Calculations on Ir substituting for Ru in marcasite-type RuAs2 (Pnnm) (1 in 8) with PW91 (remark: doubtful) yield a cell spin magnetic moment of 0.001 μB and a largest on-site spin moment of 0.000 μB.
With PBEsol, we obtain for Bi incorporated on the Ti sublattice (site 2 of 2) in HfZrTi2O8 (Imm2) (1 out of 6) (remark: doubtful) a cell spin magnetic moment of 0.332 μB and a largest on-site spin moment of 0.064 μB.
With PBE+D3(BJ), we obtain for Pb incorporated on the In sublattice in InGa3Se3S (P3m1) (1 out of 4) (remark: doubtful: the moment doesn't fit the electron count, so bands are partly filled on this k-mesh) a cell spin magnetic moment of 0.556 μB and a largest on-site spin moment of 0.082 μB.
Calculations on Na substituting for Ba in Ba2TiMnO6 (Fm-3m) (1 in 8) with PBEsol (remark: not the ground state) yield a cell spin magnetic moment of 11 μB and a largest on-site spin moment of 2.394 μB.
With PBEsol, we obtain for Bi incorporated on the Nb sublattice (site 1 of 2) in TaNbN2 (P-6m2) (1 out of 12) (remark: doubtful) a cell spin magnetic moment of 0.185 μB and a largest on-site spin moment of 0.033 μB.
Calculations on Pb incorporated on the Zn sublattice in NaZnAs (P4/nmm) (1 out of 8) with PBEsol (remark: doubtful) yield a cell spin magnetic moment of 0.102 μB and a largest on-site spin moment of 0.013 μB.
With revPBE+D3(BJ), we obtain for Te incorporated on the I sublattice in K2BrI (P4/mmm) (1 out of 8) a cell spin magnetic moment of 1 μB and a largest on-site spin moment of 0.783 μB.
With PBE, we obtain for a neutral vacancy on the In sublattice in InAlS3 (R-3) (30-site supercell) (remark: doubtful) a cell spin magnetic moment of 3.002 μB.
Calculations on a neutral vacancy on the K sublattice (7-fold site) in dipotassium fluorophosphate (Pnma) (28-site supercell) with r2SCAN+D3(BJ) yield a cell spin magnetic moment of 1 μB and a largest on-site spin moment of 0.096 μB.
With LDA, we obtain for As incorporated on the O sublattice in LaOH (P4/nmm) (1 out of 8) (remark: doubtful) a cell spin magnetic moment of 0.500 μB and a largest on-site spin moment of 0.297 μB.
Calculations on a neutral vacancy on the Hf sublattice (site 2 of 2) in Hf2ZrSnO8 (Pmmm) (24-site supercell) with r2SCAN+rVV10 yield a cell spin magnetic moment of 4 μB and a largest on-site spin moment of 0.649 μB.
With PBE, we obtain for Ag substituting for Cd (site 2 of 2) in Cd2SeSO8 (Pm) (1 in 4) (remark: doubtful) a cell spin magnetic moment of 0.333 μB and a largest on-site spin moment of 0.147 μB.